First-principles data

gas-phase ligand exchange Ti(CH3)2CpCl + Al(CH3)3 → Ti(CH3)3Cp + Al(CH3)2Cl / ωB97X-D3(BJ) / Ti-C distance (new bond, first product): 2.08 angstrom / Mayer bond order of the new Ti-C bond in the first product: 1.12 / first product's Hirshfeld charge on titanium: 0.44 e / Al-Cl distance (new bond, second product): 2.11 angstrom / MBO of the newly formed Al–Cl bond in product 2: 1.14 / q(Al) (Hirshfeld, second product): 0.58 e
transition state of the gas-phase protolysis TiCpCl3 + HCl → TiCl4 + CpH, singlet path / ωB97X-D3(BJ) / r(Ti–C) for the bond being broken: 2.42 angstrom / breaking-bond Ti-C MBO: 0.99 / r(H–Cl) for the bond being broken: 1.50 angstrom / breaking-bond H-Cl MBO: 0.53 / Ti···Cl separation in the nascent bond: 2.49 angstrom / Ti–Cl Mayer bond order (forming bond): 0.62
transition state of the gas-phase ligand exchange Ti(CH3)Cl3 + Al(N(CH3)2)3 → Ti(N(CH3)2)Cl3 + Al(N(CH3)2)2(CH3), singlet path / ωB97X-D3(BJ) / r(Ti–C) for the bond being broken: 2.16 angstrom / breaking-bond Ti-C MBO: 0.98 / r(Al–N) for the bond being broken: 2.04 angstrom / breaking-bond Al-N MBO: 0.49 / Ti···N separation in the nascent bond: 1.95 angstrom / Ti–N Mayer bond order (forming bond): 0.83
gas-phase protolysis Ti(N(CH3)2)3Cp + N2H4 → Ti(N(CH3)2)3(NH2NH) + CpH / ωB97X-D3(BJ) / Ti–C interatomic distance for the bond that reacts in the first reactant: 2.39 angstrom / Mayer bond order of the first reactant's reacting titanium–carbon bond: 1.74 / Hirshfeld stockholder charge of the first reactant's titanium atom: 0.44 e / length of the hydrogen–nitrogen bond that reacts in the second reactant: 1.02 angstrom / Mayer bond order (MBO) of the reactive H–N bond in the second reactant: 0.99
gas-phase protonolysis TS for Ti(CH3)Cl3 + CH3OH → Ti(CH3O)Cl3 + CH4, singlet path / ωB97X-D3(BJ) / r(Ti–C) for the bond being broken: 2.28 angstrom / breaking-bond Ti-C MBO: 0.75 / r(H–O) for the bond being broken: 1.20 angstrom / breaking-bond H-O MBO: 0.42 / Ti···O separation in the nascent bond: 1.97 angstrom / Ti–O Mayer bond order (forming bond): 0.61
transition state of the gas-phase protolysis Ti(CH3)2Cp2 + CH3OH → Ti(CH3O)(CH3)2Cp + CpH, singlet path / ωB97X-D3(BJ) / r(Ti–C) for the bond being broken: 2.75 angstrom / breaking-bond Ti-C MBO: 0.51 / r(H–O) for the bond being broken: 1.23 angstrom / breaking-bond H-O MBO: 0.39 / Ti···O separation in the nascent bond: 1.96 angstrom / Ti–O Mayer bond order (forming bond): 0.60